- amorphous GeS2, one H2O molecule, at one cell's lowest site, centred 2.44 Å from the nearest atom of the undisturbed glass, closest contact O to Ge 1.91 Å, at rest: r2SCAN+rVV10 (remark: a learned potential made the glass; bonds of the glass change) guest harm. vib. freq. (7th highest, glass fixed) 490 cm-1, guest harm. vib. freq. (8th highest, glass fixed) 280 cm-1, guest harm. vib. freq. (9th highest, glass fixed) 190 cm-1